r2SCAN meta-GGA run on HgZn4S2Te3 [No. 8] finished: m_h* (harmonic average over directions) = 0.224 mₑ